First-principles data

According to rev-vdW-DF2, an ordered monolayer of the aminosilane C10H17NSi (O-H* + R-SiMe2(NMe2) → O-SiMe2R* + HNMe2, R = phenyl) on hydroxylated rutile SnO2(110), with 4.7 terminal OH and 4.7 bridging OH per nm² (surface density 2.33 molecules per nm², 1 in each cell) (remark: this kind of calculation missed its lab check; sensitive to the slab's thickness) has a height of the monolayer's topmost atom above that of the uncoated surface, excluding hydrogen atoms of 4.8 angstrom.